First-principles data

* HI adsorbed on the Al/Rh termination of RhAl(110): rev-vdW-DF2 (remark: this method missed its lab check; some starts fell apart, so it may be short-lived) adsorbate binding energy (negative = attractive) -0.65 eV
* Al(CH2CHCH2)I2 adsorbed on Al/Co-terminated CoAl(110): optB88-vdW//rev-vdW-DF2 (remark: the same calculation in rev-vdW-DF2 missed its lab check; an adsorbate has partly split; close to its periodic image, so may depend on the cell's size; some starts fell apart, so it may be short-lived) adsorbate binding energy (negative = attractive) -3.29 eV, ΔE_f [Al(s), CH4(g), HI(g), H2(g) reference] -2.09 eV
* Si2Cl6 adsorbate on the silicon-terminated (112) face of tetragonal-phase MoSi2: r2SCAN+rVV10//rev-vdW-DF2 (remark: the same calculation in rev-vdW-DF2 missed its lab check) adsorbate binding energy (negative = attractive) -0.60 eV, energy of formation from HCl(g), SiH4(g) and H2(g) -5.51 eV
* CoCp(CO)2 adsorbed on β-Si3N4(0001) with 6.0 OH and 6.0 NH per nm², molecularly adsorbed at 0.67 per nm²: ωB97M-V//r2SCAN+rVV10 (remark: not checked against measurements; the surface is metastable, as it has a lower form) electronic adsorption energy ΔE_ads, exothermic negative -0.69 eV
* CO2 on CH-precovered Ir(111) (3.9 CH/nm²), simulation cell of 1.03 nm² in the surface plane: r2SCAN+rVV10//rev-vdW-DF2 (remark: the same calculation in rev-vdW-DF2 missed its lab check on clean surfaces) adsorbate binding energy (negative = attractive) -0.30 eV, shift in adsorption energy vs. the clean surface (positive if weaker) -0.04 eV
* ZrCl4 adsorbed on a free monolayer of WS2, coverage 0.72 per nm², intact: r2SCAN+rVV10 (remark: not checked against measurements) electronic adsorption energy ΔE_ads, exothermic negative -0.44 eV
* W(NtBu)2(NMe2)2 adsorbed on bare anatase TiO2(101), coverage 0.52 per nm², intact: HSE06-D3//r2SCAN+rVV10 (remark: not checked against measurements) electronic adsorption energy ΔE_ads, exothermic negative -2.37 eV
* atomic H adsorbed on chlorinated α-Al2O3(0001), with 5.1 terminal Cl and 5.1 bridging OH per nm², areal density of adsorbates: 0.73 nm⁻²: RPBE-D3//r2SCAN+rVV10 (remark: not checked against measurements) electronic adsorption energy ΔE_ads, exothermic negative -0.14 eV, energy of adsorption from half an isolated H2 molecule 2.15 eV
* (2,4-dimethylpentadienyl)(ethylcyclopentadienyl)ruthenium adsorbed on α-cristobalite SiO2(101) with 2.4 OSiMe3 and 2.4 OH per nm², molecularly adsorbed at 0.61 per nm²: RPBE-D3//r2SCAN+rVV10 (remark: not checked against measurements; distant slab atoms move, so it may depend on the cell's size; one of several forms of this termination) electronic adsorption energy ΔE_ads, exothermic negative -0.55 eV
* acetone adsorbed on amorphous HfO2 with 6.7 OH per nm², molecularly adsorbed at 0.84 per nm²: HSE06-D3//r2SCAN+rVV10 (remark: not checked against measurements; one small patch, and a learned potential made the glass; a bond of the surface opens) electronic adsorption energy ΔE_ads, exothermic negative -1.11 eV
* Si(CH3)3(N(CH3)2) adsorbed on Mo(110): r2SCAN+rVV10//rev-vdW-DF2 (remark: the same calculation in rev-vdW-DF2 missed its lab check) adsorbate binding energy (negative = attractive) -1.32 eV, formation energy relative to CH4(g), NH3(g), SiH4(g) and H2(g) 1.16 eV
* iPrOH adsorbed on Ge(100)-(2×1), with one Cl on each dimer atom, coverage 0.78 per nm², intact: RPBE-D3//r2SCAN+rVV10 (remark: not checked against measurements) electronic adsorption energy ΔE_ads, exothermic negative -0.29 eV